DFT results

Compound	Space group	Functional	E_f [eV/atom]
Al3NiPt2	Ibam, orthorhombic	r2SCAN	-0.71